Simulation summary

We ran r²SCAN+D4+SOC on ordered Ga0.5Al0.5Sb (Pmn2_1) and found that its electron effective mass m* is 0.16 mₑ.